Calculated properties

At the r2SCAN+D4 level, YGeTe4 (P4/nmm) shows a formation energy per atom of -0.7 eV per atom.
According to r2SCAN+rVV10, K2Te2Se (Immm) has a formation energy per atom of -0.8 eV per atom.
According to r2SCAN+rVV10, NaHgSb (P6₃mc) has a formation energy per atom of -0.3 eV per atom.
At the r2SCAN+rVV10 level, Pb₃Ti₂O₇ (Imm2) shows a formation energy per atom of -2.4 eV per atom.
According to r2SCAN+rVV10, Cs₅(N₃)Cl₄ (P4/mmm) has a formation energy per atom of -1.6 eV per atom.
At the r2SCAN+D4 level, Bi₂PtSe₂S₃ (P3̄m1) shows a formation energy per atom of -0.4 eV per atom.
At the r2SCAN+D4 level, LaGaGeI (R3̄m) shows a formation energy per atom of -1.0 eV per atom.
According to HSE06+D3, AsTeI (R3m) has a formation energy per atom of -0.1 eV per atom.
According to r²SCAN, Li₉Cu₅Si₅ (R3m) has a formation energy per atom of -0.3 eV per atom.
At the r²SCAN level, Mg2RhB6 (Cmmm) shows a formation energy per atom of -0.3 eV per atom.
According to r2SCAN+D4, GaHCl₂ (C2/c) has a formation energy per atom of -0.9 eV per atom.
At the r2SCAN+rVV10 level, Y₂SiCl₂ (P3̄m1) shows a formation energy per atom of -1.9 eV per atom.
According to r²SCAN, Sr₄Pt₃ (P4/mmm) has a formation energy per atom of -0.8 eV per atom.
At the r²SCAN level, Li₆CaMg₂Cu (R3̄m) shows a formation energy per atom of 0.0 eV per atom.
According to r2SCAN+rVV10, TeOBr₂ (C2/m) has a formation energy per atom of -0.7 eV per atom.
At the r2SCAN+rVV10 level, ZrCl₃ (C2/m) shows a formation energy per atom of -2.1 eV per atom. Measurements on ZrCl3 (phase not stated) find a formation enthalpy of -179 kcal/mol (single crystal, 298.15 K).
According to r²SCAN, V₃IrBe₄ (Im3̄m) has a formation energy per atom of -0.1 eV per atom.
At the HSE06 level, Ca2HgP2 (Pmmn) shows a formation energy per atom of -0.9 eV per atom.
At the r²SCAN level, NaP (P2₁2₁2₁) shows a formation energy per atom of -0.5 eV per atom.
According to r2SCAN+D4, AlNb(CN₂)₄ (P2/c) has a formation energy per atom of -0.3 eV per atom.
At the PBEsol level, ZrIrBe (Pnma) shows a formation energy per atom of -0.7 eV per atom.
At the r²SCAN level, PtCu₃Be₄ (Im3̄m) shows a formation energy per atom of -0.3 eV per atom.
At the r2SCAN+rVV10 level, RbMgSbCl₆ (F4̄3m) shows a formation energy per atom of -1.7 eV per atom.
At the r²SCAN level, CsBrClF (P4mm) shows a formation energy per atom of -1.6 eV per atom.